Task: estimate the r2SCAN result for La₃Ir₂Cu [No. 62].
Answer: total magnetic moment per atom 0.0 μB per atom